Calculated properties

Task: estimate the r2SCAN meta-GGA result for SrCa5Au6 [Cmmm].
Answer: λ at the reflectance dip 510 nm and reflectance R(λ_dip) 30 %

Task: estimate the r2SCAN meta-GGA result for Zr3Rh4Al8 [Fm-3m] (remark: metallic, and in good metals electrons carry most of the heat).
Answer: K/μ 1.64, longitudinal wave velocity 6.77 km/s, transverse speed of sound 3.92 km/s, average acoustic velocity 4.35 km/s, θ_Debye 517 K and theoretical minimum κ_L 1.3 W/m-K

Task: estimate the r2SCAN meta-GGA result for BaIrZn2Ge [P4/mmm].
Answer: D(E_F) 0.54 per eV per atom

Task: estimate the r2SCAN meta-GGA result for TiTa2Rh [P4mm].
Answer: ε_2^inter(0.5 eV) 83, ε_2^inter(0.75 eV) 64, ε_2^inter(1 eV) 55, ε_2^inter(1.25 eV) 42, ε_2^inter(1.5 eV) 31 and ε_2^inter(2 eV) 22